First-principles data

[r²SCAN+rVV10] MgZnTeSe [No. 160]: V/N = 27.3 Å3/atom